SiC (silicon carbide) (F-43m), primary knock-on carbon atom, [1 0.08 0.09] knock-on in a 184-atom cell at 0 K, 4-fold coordinated by Si, launched 55° from the vector to a bonded neighbour, initial line of flight passing 0.5 Å from the C atom 4.3 Å ahead; r2SCAN molecular dynamics (remark: not checked against measurements); stored energy E$_{stored}$ of the relaxed displacement damage from a primary knock-on atom of 22.6 eV: 11.70 eV; stored energy E$_{stored}$ of the relaxed displacement damage from a primary knock-on atom of 24.8 eV: 11.54 eV
Al$_2$O$_3$ (aluminum oxide), primary knock-on aluminum atom, corundum structure, PKA coordinated by 6 O, 190-atom supercell at 0 K, recoil direction [0.05 0.95 -1 -0.04], 38° from the direction to a bonded neighbor, impact parameter 0.8 Å with the O atom 4.3 Å ahead; r2SCAN molecular dynamics (remark: not checked against measurements); stored energy E$_{stored}$ of the relaxed displacement damage from a primary knock-on atom of 17.2 eV: 6.00 eV